Calculated properties

Within PBE, PbCsClI2 (Pmmm) (at 3 GPa) is found to have an atomic volume of 39 Å^3/atom.